Relaxed structures from a DFT study of the aqueous cleavage of the Si-N bond of Si(NH2)2F-N(SiH3)2 (a cluster model of silicon nitride) by H2PO4⁻; 3 further explicit waters

They can include metastable forms and fragments. Learned potentials proposed many of the starting structures.

The reactants' complex (1 F, 18 H, 3 N, 7 O, 1 P and 3 Si atoms, charge -1, singlet), relaxed in B3LYP-D4 in a continuum of water:
33
pbc="F F F"
N 1.368 -1.264 -1.2
Si 1.073 -1.407 0.485
N -0.434 -0.689 0.801
F 0.916 -2.965 0.926
N 2.398 -0.77 1.373
Si 3.963 -1.553 1.391
Si 2.185 0.69 2.316
O -0.828 1.929 -0.452
P -0.444 1.967 -1.916
O -1.403 0.975 -2.731
O 1.031 1.351 -2.081
O -0.445 3.289 -2.614
O -3.371 2.114 0.35
O -2.21 -1.177 -1.424
O -4.579 -0.193 -0.432
H 0.718 -1.748 -1.822
H 2.32 -1.431 -1.53
H -0.901 -0.869 1.689
H -4.192 0.673 -0.135
H 4.297 -2.055 2.747
H 3.912 -2.691 0.443
H 5.027 -0.609 0.97
H 1.752 1.824 1.467
H 1.194 0.503 3.403
H 3.507 1 2.916
H -1.692 0.149 -2.228
H 1.14 0.419 -1.726
H -3.334 2.219 1.312
H -2.42 2.058 0.055
H -1.639 -1.155 -0.62
H -0.588 0.28 0.487
H -5.218 0.039 -1.123
H -3.101 -0.901 -1.099

The products' complex (1 F, 18 H, 3 N, 7 O, 1 P and 3 Si atoms, charge -1, singlet), relaxed in B3LYP-D4 in a continuum of water:
33
pbc="F F F"
N 1.917 0.019 -2.34
Si 0.688 1.32 -1.589
N -0.472 2.71 -0.95
F 0.976 2.233 -2.921
N -1.679 -0.381 1.667
Si -1.225 -1.699 2.672
Si -3.073 -0.195 0.677
O 1.718 1.52 -0.321
P 1.594 1.484 1.324
O 0.142 1.852 1.628
O 1.925 0.042 1.71
O 2.608 2.495 1.816
O -0.223 -2.372 -1.351
O 2.09 -1.837 -0.08
O -0.579 0.288 -1.588
H 1.583 -0.403 -3.212
H 2.826 0.444 -2.549
H -0.57 2.55 0.073
H -1.4 2.706 -1.38
H -2.447 -2.49 2.979
H -0.622 -1.218 3.942
H -0.245 -2.631 2.047
H -3.098 -1.083 -0.519
H -3.156 1.212 0.217
H -4.302 -0.522 1.452
H 2.099 -0.747 -1.668
H 0.593 -2.312 -0.793
H -0.986 0.389 1.597
H -0.916 -2.707 -0.762
H 2.036 -1.127 0.64
H 2.732 -2.493 0.228
H -0.081 3.648 -1.072
H -0.454 -0.697 -1.575

An intermediate (1 F, 18 H, 3 N, 7 O, 1 P and 3 Si atoms, charge -1, singlet), relaxed in B3LYP-D4 in a continuum of water:
33
pbc="F F F"
N 1.584 -0.169 -1.257
Si 0.658 -0.777 0.258
N -0.587 -1.965 0.064
F 1.85 -2.034 0.328
N 1.229 -0.084 1.757
Si 2.69 -0.698 2.48
Si 0.3 1.188 2.507
O -0.488 0.544 0.032
P -1.298 1.394 -1.016
O -1.01 0.696 -2.439
O -0.703 2.776 -1.109
O -2.769 1.315 -0.689
O -4.184 -0.877 -1.32
O 1.986 2.658 -0.905
O -1.861 -1.818 -2.488
H 2.407 -0.732 -1.488
H 0.975 -0.139 -2.085
H -0.378 -2.921 0.345
H -1.327 -2.024 -1.68
H 2.561 -2.076 3.017
H 3.846 -0.654 1.552
H 3.031 0.182 3.629
H 0.412 2.504 1.835
H -1.131 0.842 2.676
H 0.849 1.369 3.879
H -1.372 -0.238 -2.531
H 0.999 2.778 -0.953
H -4.407 -1.332 -0.494
H -3.683 -0.062 -1.04
H 1.889 0.82 -1.116
H -1.525 -1.702 0.362
H -2.76 -1.635 -2.123
H 2.218 2.869 0.012

An intermediate (1 F, 18 H, 3 N, 7 O, 1 P and 3 Si atoms, charge -1, singlet), relaxed in B3LYP-D4 in a continuum of water:
33
pbc="F F F"
N -0.391 -0.434 2.156
Si -0.82 0.09 0.327
N -1.349 0.667 -1.467
F -2.481 -0.24 0.646
N -0.574 -1.622 -0.274
Si -1.93 -2.685 -0.33
Si 1.016 -2.14 -0.702
O 0.867 0.444 0.009
P 1.875 1.641 -0.143
O 2.796 1.685 1.055
O 2.573 1.571 -1.479
O 0.928 2.942 -0.152
O 1.576 1.394 3.415
O 0.875 0.892 -3.447
O -1.054 1.737 0.925
H -1.237 -0.474 2.729
H 0.038 -1.361 2.203
H -0.562 0.677 -2.139
H -1.747 1.61 -1.474
H -2.527 -2.983 1
H -1.505 -3.994 -0.896
H -3.026 -2.192 -1.21
H 0.949 -3.59 -1.046
H 1.597 -1.475 -1.895
H 2.002 -2.041 0.408
H 0.256 0.227 2.619
H 2.049 1.542 2.549
H 0.057 2.703 0.299
H 1.152 2.242 3.614
H 1.097 -0.019 -3.69
H 1.542 1.135 -2.748
H -2.062 0.048 -1.861
H -1.98 2.001 0.999

An intermediate (1 F, 18 H, 3 N, 7 O, 1 P and 3 Si atoms, charge -1, singlet), relaxed in B3LYP-D4 in a continuum of water:
33
pbc="F F F"
N 0.016 0.661 -1.725
Si 0.415 -0.427 -0.184
N 1.11 -1.234 1.442
F 1.995 -0.208 -0.58
N -0.349 -1.868 -0.774
Si 0.347 -2.849 -2.036
Si -1.863 -2.381 -0.073
O -0.553 0.507 0.756
P -0.816 2.1 1.067
O -0.514 2.257 2.548
O -2.275 2.332 0.699
O 0.162 2.847 0.159
O 1.965 1.15 2.911
O 2.766 2.704 0.698
O -2.888 1.225 -1.669
H 0.294 1.63 -1.507
H 0.486 0.379 -2.589
H 1.544 -0.496 2.031
H 1.813 -1.96 1.273
H -0.71 -3.293 -2.976
H 1.349 -2.039 -2.769
H 1.017 -4.057 -1.491
H -2.107 -3.776 -0.513
H -1.795 -2.338 1.408
H -3 -1.536 -0.513
H -1.003 0.702 -1.9
H 2.417 1.653 2.198
H 1.79 2.796 0.489
H -2.707 1.637 -0.776
H 1.05 1.536 2.888
H 3.052 3.589 0.966
H 0.372 -1.659 2.012
H -3.381 0.415 -1.471

An intermediate (1 F, 18 H, 3 N, 7 O, 1 P and 3 Si atoms, charge -1, singlet), relaxed in B3LYP-D4 in a continuum of water:
33
pbc="F F F"
N -0.52 1.323 2.172
Si -0.187 0.784 0.342
N -1.976 -0.033 0.416
F -0.965 2.209 -0.19
N -0.026 0.221 -1.551
Si 1.708 0.105 -2.055
Si -1.047 1.128 -2.727
O -0.069 -3.123 1.045
P 0.256 -1.878 1.878
O 0.496 -0.697 0.811
O 1.564 -2 2.655
O -0.926 -1.429 2.747
O -1.051 -2.426 -1.313
O 2.983 0.346 2.298
O 1.366 1.533 0.298
H -0.733 0.477 2.735
H -1.29 1.988 2.282
H -2.743 0.643 0.388
H -2.039 -0.561 1.303
H 2.533 -0.599 -1.065
H 1.677 -0.698 -3.305
H 2.202 1.455 -2.389
H -2.449 1.1 -2.272
H -0.936 0.411 -4.02
H -0.519 2.495 -2.882
H 0.312 1.759 2.58
H 2.474 0.794 1.59
H -0.367 -0.773 -1.558
H -0.665 -2.749 -0.44
H -0.752 -3.053 -1.986
H 2.491 -0.502 2.443
H -2.155 -0.726 -0.318
H 1.354 2.477 0.089
